Simulation summary

Q: What does EAM (force field) give for Fe6Pd8CoNi (Cmmm)?
A: The G_Hill is 54.73 GPa, the Hill Young's modulus EH is 148.8 GPa, the maximum zone-centre vibrational frequency of the computational cell is 248.3 cm⁻¹, the E_mix (ref. Fe3Pd4Ni and Fe3Pd4Co, both I4/mmm) is -0.011 meV atom⁻¹, the VRH Poisson's ratio is 0.359 and the polycrystalline longitudinal sound velocity is 4.953 km/s.